DFT results

Task: estimate the PBEsol+D3 result for Pb2CaI6 [P3m1].
Answer: CBM effective mass 0.33 m_e

Task: estimate the WC result for ordered Sn₀.₅Si₀.₅O₂ [I4₁/amd].
Answer: CBM effective mass 0.28 m_e

Task: estimate the PET-OMat-S (machine-learned potential) result for Co₇Ni [Pmm2] (-0.75% (001) biaxial strain).
Answer: E_strain 1.266 meV per atom and average in-plane stress (σ_xx + σ_yy)/2 (tensile > 0) -2.496 GPa

Q: What does PBEsol give for ordered Ga₀.₇₅Al₀.₂₅P₀.₂₅As₀.₇₅ [R3m] (+1% (0001) biaxial strain)?
A: The computed band gap is 0.8 eV.